Ca₂LaY₅Te₈ (R3̄m, rhombohedral) was studied in r2SCAN+rVV10, where its formation energy per atom equals -1.67 eV/atom.
Within r2SCAN, Li₄Al₂Ti₅Nb₄O₂₅ (P1, triclinic) (nonmagnetic calculation) is found to have a formation energy per atom of -2.98 eV/atom.
Within Boltzmann equation in the hybrid HSE06, with Sn's mass set to 195, BaMgSn2O6 (C2/m) (temperature: 300, mass of: Sn, mass: 195.0) is found to have an average lattice thermal conductivity at room temperature from the Boltzmann transport equation (HSE06, mass of one element changed) of 4.81 W/m·K, a κ_L along the highest-κ_L direction with one element's mass modified (BTE, HSE06, 300 K) of 5.67 W/m·K, a lowest directional κ_L at room temperature from the HSE06 phonon Boltzmann transport equation with one element's mass modified of 3.25 W/m·K, a phonon thermal conductivity anisotropy (highest/lowest direction) at room temperature from the Boltzmann equation in HSE06, with mass substitution on one element of 1.74, an average isotopically pure lattice thermal conductivity at room temperature (BTE, HSE06, atomic mass of one element changed) of 4.90 W/m·K and a mean relative phonon linewidth at room temperature (BTE, HSE06, one element's mass changed) of 1.89 %.
MgGeTeO₆ (P312, trigonal) was studied in r2SCAN, where its crystal density equals 5.94 g/cc, its signed distance to the hull of all other phases (positive above) equals 171 meV/atom and its cohesive energy E_c equals 4.39 eV/atom.
Within r2SCAN, Y₃Mg₂In₁₁Sn₂N₁₈ (P3, trigonal) is found to have a mean atomic volume of 15.2 Å3/atom.
Within r2SCAN, MnTcN (P6₃mc, hexagonal) is found to have a mean atomic volume of 11.0 Å3/atom.
hafnium monosilicide (F4̄3m, cubic) was studied in HSEsol, where its formation energy per atom equals 0.57 eV/atom. In the lab, HfSi (Pnma) shows a formation enthalpy of -34 kcal/mol (298 K, listed as formation energy).
Within r2SCAN, Sr₂Pb (Pnma, orthorhombic) is found to have a B_0 of 26 GPa.